First-principles data

monoclinic (P21/c) HfO2 with Ce on 12.5% of the cation sites, with the dopants filling adjacent cation planes in turn, normal to the polar phase's a axis, stress-free, Hf28Ce4O64 cell; DFT-PBEsol (remark: not checked against measurements); total energy difference with respect to the polar Pca2_1 polymorph -40.6 meV per formula unit
tetragonal (P42/nmc) ZrO2 with Gd on 3.12% of the cation sites and F on 1.56% of the anion sites, stress-free, one quasi-random Zr31GdO63F cell; r²SCAN+rVV10 (remark: this method missed its lab check); total energy difference with respect to the polar Pca2_1 polymorph 27.6 meV per formula unit
HfO₂ in the orthorhombic Pbcn structure with 12.5% Y and 12.5% Nb substitution on the cation sublattice, fully relaxed Hf₂₄Y₄Nb₄O₆₄ supercell, one special quasi-random structure; DFT-PBEsol (remark: not checked against measurements); total energy difference with respect to the polar Pca2_1 polymorph 48.9 meV per formula unit
HfO₂ in the tetragonal P42/nmc structure with Co replacing 9.38% of the cations, charge-balanced by vacancies on 4.69% of the O sites, fully relaxed Hf₂₉Co₃O₆₁ supercell, one special quasi-random structure; HSE06 on r²SCAN+rVV10 geometries (remark: the same calculation in r2SCAN+rVV10 missed its lab check; the tetragonal cell is distorted, and is tetragonal only on average); total energy difference with respect to the polar Pca2_1 polymorph -25.8 meV per formula unit
O-deficient, Sr-doped monoclinic HfO₂ (P21/c), 3.12% of cation sites holding Sr and 1.56% of O sites empty for charge neutrality, fully relaxed Hf₃₁SrO₆₃ supercell, one special quasi-random structure; HSE06 on r²SCAN+rVV10 geometries (remark: not checked against measurements); total energy difference with respect to the polar Pca2_1 polymorph -57.0 meV per formula unit
monoclinic (P21/c) HfO2 with Sc on 6.25% of the cation sites, compensating vacancies on 1.56% of the O sites and uncompensated vacancies on 3.12% of the O sites, stress-free, one quasi-random Hf30Sc2O61 cell; DFT-r2SCAN (remark: not checked against measurements); total energy difference with respect to the polar Pca2_1 polymorph -49.3 meV per formula unit
titanium-doped HfO₂, antipolar orthorhombic phase (Pbca), dopant concentration 3.12% of cation sites, fully relaxed Hf₃₁TiO₆₄ supercell, one special quasi-random structure; HSE06 on r²SCAN+rVV10 geometries (remark: not checked against measurements); total energy difference with respect to the polar Pca2_1 polymorph -12.0 meV per formula unit
m-ZrO₂ (space group P21/c) with substitutional Sc at 12.5% of cation sites and F at 6.25% of anion sites, fully relaxed Zr₂₈Sc₄O₆₀F₄ supercell, one special quasi-random structure; r²SCAN+rVV10 (remark: not checked against measurements); total energy difference with respect to the polar Pca2_1 polymorph -31.8 meV per formula unit
O-deficient, Sb-doped monoclinic Hf₀.₅Zr₀.₅O₂ (P21/c), 12.5% of cation sites holding Sb and 3.12% of O sites empty for charge neutrality, fully relaxed Hf₁₄Zr₁₄Sb₄O₆₂ supercell, one special quasi-random structure; DFT (LDA) (remark: not checked against measurements); total energy difference with respect to the polar Pca2_1 polymorph -19.7 meV per formula unit
m-ZrO₂ (space group P21/c) with substitutional Al at 12.5% of cation sites and F at 6.25% of anion sites, fully relaxed Zr₂₈Al₄O₆₀F₄ supercell, one special quasi-random structure; DFT-r2SCAN (remark: not checked against measurements; the polar phase is strongly distorted; a more distorted form of the stress-free polar phase is lower); total energy difference with respect to the polar Pca2_1 polymorph -54.7 meV per formula unit
monoclinic (P21/c) ZrO₂ with Ga on 6.25% and Sc on 6.25% of cation sites and compensating vacancies on 3.12% of O sites, fully relaxed Zr₂₈Ga₂Sc₂O₆₂ supercell, one special quasi-random structure; DFT-r2SCAN (remark: not checked against measurements; the polar phase is strongly distorted); total energy difference with respect to the polar Pca2_1 polymorph -42.2 meV per formula unit
antipolar orthorhombic (Pbca) ZrO2 with Y on 6.25% of the cation sites, Gd on 6.25% of the cation sites and compensating vacancies on 3.12% of the O sites, stress-free, one quasi-random Zr28Y2Gd2O62 cell; DFT-PBEsol (remark: not checked against measurements; a more distorted form of the stress-free polar phase is lower); total energy difference with respect to the polar Pca2_1 polymorph -14.9 meV per formula unit
antipolar orthorhombic (Pbca) HfO2 with Ce on 6.25% of the cation sites, stress-free, one quasi-random Hf30Ce2O64 cell; r²SCAN+rVV10 (remark: not checked against measurements); total energy difference with respect to the polar Pca2_1 polymorph -14.9 meV per formula unit
monoclinic (P21/c) ZrO2 with N on 6.25% of the anion sites and compensating vacancies on 3.12% of the O sites, stress-free, Zr32O58N4 cell; DFT-r2SCAN (remark: not checked against measurements; the polar phase is strongly distorted; a more distorted form of the stress-free polar phase is lower); total energy difference with respect to the polar Pca2_1 polymorph -70.9 meV per formula unit
monoclinic (P21/c) HfO2 with Gd on 6.25% of the cation sites, Ce on 3.12% of the cation sites and compensating vacancies on 1.56% of the O sites, stress-free, one quasi-random Hf29Gd2CeO63 cell; HSE06 on r²SCAN+rVV10 geometries (remark: not checked against measurements); total energy difference with respect to the polar Pca2_1 polymorph -44.3 meV per formula unit
antipolar orthorhombic (Pbca) Hf₀.₅Zr₀.₅O₂ co-doped with 12.5 cat.% Y and 12.5 cat.% Ta, fully relaxed Hf₁₂Zr₁₂Y₄Ta₄O₆₄ supercell, one special quasi-random structure; DFT-r2SCAN (remark: not checked against measurements); total energy difference with respect to the polar Pca2_1 polymorph -10.3 meV per formula unit